Simulation summary

Q: What does hybrid DFT (HSE06) give for Be2Zn3Se5 (space group R3m, No. 160)?
A: The calculated band gap Eg is 3.05 eV.

Q: What does HSE06+D3 give for Al2SeSCl2 (space group Pm, No. 6)?
A: The calculated band gap Eg is 4.71 eV.

Task: estimate the LMBJ result for chalcopyrite CuAlS2 (space group I-42d, No. 122) (ε_biax = -3% in the (110) plane).
Answer: calculated band gap Eg 2.33 eV
As measured, unstrained CuAlS2 (chalcopyrite, I-42d) has a band gap of 3.5 eV.

Task: estimate the PBEsol+SOC result for ScTa2Ru3 (space group P4/mmm, No. 123).
Answer: calculated band gap Eg 0.00 eV

Task: estimate the DFT-PBEsol result for CuAuCdGeS3Te (space group P1) (remark: doubtful: two programs disagree under PBEsol).
Answer: calculated band gap Eg 0.26 eV

Task: estimate the M08-HX result for FeAs2O (space group Pmc21, No. 26).
Answer: calculated band gap Eg 3.89 eV

Q: What does HISS give for Zn4SeS2Te (space group I-4, No. 82) (ε_biax = +2% in the (100) plane)?
A: The calculated band gap Eg is 2.91 eV.

Task: estimate the hybrid DFT (HSE06) result for TaMo4 (space group I4/m, No. 87).
Answer: calculated band gap Eg 0.00 eV

Q: What does DFT-PBEsol give for HfAu2 (space group I4/mmm) (on the lattice of TiAu2)?
A: The calculated band gap Eg is 0.00 eV.

Task: estimate the DFT (r2SCAN) result for Y2SbSe (space group R-3m, No. 166).
Answer: calculated band gap Eg 0.00 eV

Task: estimate the DFT (r2SCAN) result for Hg3Se2Te (space group Imm2, No. 44) (in the unit cell of Cd3Se2Te).
Answer: calculated band gap Eg 0.00 eV

Q: What does DD-PBE0 give for LiLa2CuO2S2 (space group P-4m2, No. 115)?
A: The calculated band gap Eg is 3.49 eV.

Task: estimate the DFT-PBEsol result for Ru5CoAl6 (space group P4/mmm, No. 123).
Answer: calculated band gap Eg 0.00 eV

Task: estimate the r²SCAN+rVV10 result for SrPtGe3 (space group I4mm, No. 107).
Answer: calculated band gap Eg 0.00 eV
In experiments on SrPtGe3 (I4mm), the band gap is 0 eV (BaNiSn3 type, a metal, no gap).

Task: estimate the r²SCAN+SOC result for ordered Mg0.5Hg0.5Te (space group P3m1, No. 156) (in the unit cell of CdHgTe2).
Answer: calculated band gap Eg 0.34 eV

Q: What does WC give for K2GaH5 (space group P4/mmm, No. 123)?
A: The calculated band gap Eg is 1.02 eV.

Q: What does DFT-PBEsol give for AlBN2 (space group P-4m2) (at 10 GPa)?
A: The calculated band gap Eg is 2.94 eV.

Q: What does r²SCAN+D3(BJ) give for ZnSb2Se (space group R3m)?
A: The calculated band gap Eg is 0.27 eV.

Q: What does hybrid DFT (HSE06) give for MnGaO3 (space group P63/mmc) (on the lattice of NiGaO3) (remark: doubtful: the run may have ended in a false, metastable or unconverged electronic or spin state)?
A: The calculated band gap Eg is 0.00 eV.

Q: What does DFT (r2SCAN) give for MgCd2HgSe4 (space group Pmm2, No. 25)?
A: The calculated band gap Eg is 0.95 eV.

Q: What does DFT (r2SCAN) give for MoTa2VC2 (space group Pm)?
A: The calculated band gap Eg is 0.00 eV.

Q: What does hybrid DFT (HSE06) give for KAgO2 (space group C2/c, No. 15) ((001) plane strained biaxially by +1.5%, remaining dimensions unchanged)?
A: The calculated band gap Eg is 2.87 eV.

Task: estimate the rev-vdW-DF2 result for CdHg2ZnTe4 (space group I-4).
Answer: calculated band gap Eg 0.00 eV

Task: estimate the r²SCANh result for Li2NbSbO6 (space group R-3, No. 148) (in the unit cell of Li2NbBiO6).
Answer: calculated band gap Eg 3.89 eV